DFT results

Crystal  Space group  System  Theory  Remark  Result
BiInO3  Pnma  Cd substituting for Bi, 1 in 8  GGA-PBEsol  -  computed widest gap near the Fermi level 2.417 eV; computed gap between filled and empty levels 0.000 eV
Cs2AgCuO4  No. 38  -  HSE  -  computed widest gap near the Fermi level 2.816 eV; computed gap between filled and empty levels 2.816 eV
wurtzstannite Cu2ZnSnS4  -  substitutional I on the S site (site 3 of 3), 1 out of 16  LDA  -  computed widest gap near the Fermi level 0.402 eV; computed gap between filled and empty levels 0.000 eV
Rb2Se2O7  No. 15  substitutional Cl on the O site (site 1 of 4), 1 out of 28  HSE  -  computed widest gap near the Fermi level 2.404 eV; computed gap between filled and empty levels 2.404 eV; net spin moment of the cell 1 μB; largest spin moment on one atom 0.229 μB
Zn2SnGeN4  No. 82  substitutional Ga on the Ge site, 1 out of 5  r²SCAN  -  computed widest gap near the Fermi level 1.113 eV; computed gap between filled and empty levels 0.000 eV
CuRhSnSe4  No. 74  substitutional Ir on the Rh site, 1 out of 4  r2SCAN+rVV10  -  computed widest gap near the Fermi level 0.438 eV; computed gap between filled and empty levels 0.438 eV
BaCaMnTe3  No. 63  substitutional Bi on the Te site (6-fold site), 1 out of 18  HSE  not the ground state  computed widest gap near the Fermi level 1.160 eV; net spin moment of the cell 29 μB; largest spin moment on one atom 4.437 μB
tetragonal BaWO4  -  -  r2SCANh  -  computed widest gap near the Fermi level 6.168 eV; computed gap between filled and empty levels 6.168 eV
Ruddlesden-Popper Ba2SnO4  -  substitutional Ag on the Sn site, 1 out of 5  PBE0  -  computed widest gap near the Fermi level 2.344 eV; computed gap between filled and empty levels 2.025 eV; net spin moment of the cell 1 μB; largest spin moment on one atom 0.359 μB
Ni2SeS3  -  neutral Se vacancy in a sheet, simulation box of 36 atoms  r²SCAN  -  computed widest gap near the Fermi level 0.368 eV; computed gap between filled and empty levels 0.368 eV
FeGa3  No. 136  substitutional Os on the Fe site, 1 out of 8  HISS  -  computed widest gap near the Fermi level 1.021 eV; computed gap between filled and empty levels 1.021 eV
LiLa2CuO2S2  No. 115  -  DSH  -  computed widest gap near the Fermi level 3.965 eV; computed gap between filled and empty levels 3.965 eV